Within PBEsol, monoclinic indium gallium aluminum antimonide InGa$_{3}$AlSb$_{5}$ in No. 8 is found to have a volume of 30 Å³/atom.
Se substituting for P (next to 3 Ga and 1 In) in In4Ga4P3As5 in P3m1 (1 in 9) was studied in r2SCAN+D3(BJ)-ATM, where its substitution energy equals 0.2 eV.
In2GaAlSb4 in P-4m2 was studied in HSE06, where its computed widest gap near the Fermi level equals 0.684 eV and its computed gap between filled and empty levels equals 0.684 eV.
tetragonal Ir$_{2}$Ni$_{5}$Pt$_{7}$Ag$_{2}$ intermetallic in No. 121 was studied in PET-OMat-S (machine-learned potential), where its bulk modulus equals 199 GPa.
Within PBEsol, a (001)-oriented surface of monoclinic CaAuGa intermetallic in No. 12 (10.7 Å thick) is found to have a computed band gap of 0.0 eV.
Within r2SCAN, the tetragonal tantalum titanium carbide Ta$_{3}$TiC$_{4}$(100) surface in No. 139 (4.4 Å thick) is found to have a density of states within about 0.2 eV of the Fermi level of 0.430 states/eV per atom.
Within PBEsol, cubic HoBa$_{2}$SbO$_{6}$ in No. 225 (remark: not the ground state) is found to have a largest spin moment on one atom of 3.834 μB.
Within LDA, orthorhombic Au$_{2}$GaSn$_{2}$ intermetallic in No. 36 is found to have a density of states within about 0.2 eV of the Fermi level of 0.251 states/eV per atom.
Within PBEsol, the monoclinic cesium ozonide(010) surface in No. 14 (9.0 Å thick) (remark: doubtful: the cells may differ in a second way, such as a distortion that only some of them made, so their differences needn't come from the stated change) is found to have a surface energy of 0.1 J/m2.
Within LDA, the point defect $\mathrm{Ga_{Pb}}$ in triclinic lead tin mercury telluride Pb$_{2}$Sn$_{3}$HgTe$_{6}$ in No. 2 (1 in every 6 substituted) is found to have a density of states within about 0.4 eV of the Fermi level of 0.333 states/eV per atom.
The neutral point defect $\mathrm{V_{Sn}}$ (site 2 of 4) in trigonal Sn$_{4}$Ge$_{2}$STe$_{5}$ in No. 156 (periodic cell with 36 atoms) was studied in HSE12s, where its computed widest gap near the Fermi level equals 0.526 eV and its computed gap between filled and empty levels equals 0.000 eV.
Within PBEsol, Hf2ZrTiN4 in R-3m (remark: without LO-TO splitting) is found to have a highest zone-center phonon of 549 cm-1.